Computed values

GFN1-xTB (tight binding) run on omega-Ti (remark: without LO-TO splitting) finished: highest phonon wavenumber at q = 0 (without LO–TO splitting) = 281 cm-1
PBE run on ordered Sc0.5In0.5N in P4/mmm, tetragonal, +1.2% shear strain between [001] and [110] finished: energy relative to the unstrained structure = 0.727 meV per atom, shear stress τ = 1.527 GPa